DFT results

| compound | symmetry | case | method | result |
|---|---|---|---|---|
| trigonal Sn2CuAu | P3m1, trigonal | point defect In_Sn (site 1 of 6), 16.7% In-doped | PBE+D3(BJ) | density of electronic states g(E) within roughly 0.4 eV on either side of the Fermi level 0.345 states/eV per atom |
| TiSiO4 | Cmmm | - | MACE-MPA-0+D3(BJ) (machine-learned potential) | heat of formation -3.03 eV atom⁻¹ |